Computed values

- SnGa2Au2 (P6_3/mmc), Al-on-Ga substitution (Al_Ga), 1 in 12: TM (remark: doubtful: it includes the strain energy of another functional's geometry) substitution energy -0.14 eV
- Al2AuAgO4 (11-20) (P-6m2), 4.3 Å film: r2SCAN meta-GGA γ_surf 1.51 J m-2
- Zn3Ti3N (Fd-3m), Co-on-Zn substitution (Co_Zn) (6-fold site), 1 in 12: r2SCAN+rVV10 near-Fermi-level density of states (DOS, window half-width ≈ 0.4 eV) 0.685 states/eV per atom
- Ti4MoNi (P4/mmm), (110) surface, 8.7 Å film: SevenNet-0 (machine-learned potential) γ_surf 2.03 J m-2
- YNiGe2 (Cmcm), (100) surface, 10.1 Å film: HSE03 (remark: doubtful: it includes the strain energy of another functional's geometry) γ_surf 1.35 J m-2
- Al3Pt2 (C2/m): r2SCAN meta-GGA cell length a 7.297 angstrom, cell parameter along the b axis 4.212 angstrom, c-axis length 5.187 angstrom, volumetric mass density 9.816 g/cm^3, nearest-neighbor distance averaged over all atoms 2.513 angstrom, mean bond length at the Al site for 6-fold coordination 2.628 angstrom; vs experiment: Al3Pt2 (phase not stated): density 9.862 g/cm³ (phase stable below 1794 K, X-ray)
- ordered Mg0.25Cd0.75Se (P-43m), P-on-Se substitution (P_Se), 1 in 16: PET-OMat-S (machine-learned potential) substitution energy 1.80 eV
- BiIn3Au12 (Amm2), neutral Au monovacancy (V_Au) (site 4 of 7), 32-atom cell, from the pure elements: SCAN+rVV10 (remark: doubtful: it includes the strain energy of another functional's geometry) defect formation energy 0.30 eV
- CuSbTe (Pnma): MACE-MPA-0 (machine-learned potential) Voigt–Reuss–Hill shear modulus 13.78 GPa, polycrystalline Young's modulus (Hill) 37.38 GPa, polycrystalline Poisson's ratio ν (Hill average) 0.357, aggregate compressional wave velocity V_P 3.250 km/s, aggregate shear-wave velocity V_S 1.534 km/s, Debye temperature from elastic constants 166.2 K
- Ag3Cu4 (I4/mmm), (100) surface, 7.1 Å film: HSE06 hybrid DFT near-Fermi-level density of states (DOS, window half-width ≈ 0.2 eV) 0.240 states/eV per atom
- InPO4 (I4_1/amd), Pb-on-In substitution (Pb_In), 1 in 8: r2SCAN-L theoretical maximum bandgap in the neighbourhood of the Fermi energy 2.032 eV, theoretical HOMO-LUMO energy gap ΔE_HL 0.241 eV; vs experiment: undoped InPO4 (orthorhombic, Cmcm): band gap 4.5 eV
- In4AlAsSb4 (Imm2): r2SCAN meta-GGA cell length a 4.516 angstrom, cell parameter along the b axis 4.516 angstrom, c-axis length 31.97 angstrom